{"compound": "WCoB(001)", "space_group": "Pnma", "system": "t_film = 13.1 Å", "method": "DFT-PBE", "mean density of states in a window of roughly ±0.2 eV centred on E_F [states/eV per atom]": 0.565}
{"compound": "SnGe", "space_group": "Fmmm", "system": "(100) surface, 11.0 Å film", "method": "DFT (LDA)", "remark": "doubtful", "mean density of states in a window of roughly ±0.2 eV centred on E_F [states/eV per atom]": 0.441}
{"compound": "orthorhombic LaTiO3(001)", "system": "t_film = 8.3 Å", "method": "DFT-PBEsol", "mean density of states in a window of roughly ±0.2 eV centred on E_F [states/eV per atom]": 0.479}
{"compound": "NiAuCu2In2(11-20)", "space_group": "P3m1", "system": "t_film = 4.4 Å", "method": "DFT (LDA)", "mean density of states in a window of roughly ±0.2 eV centred on E_F [states/eV per atom]": 0.422}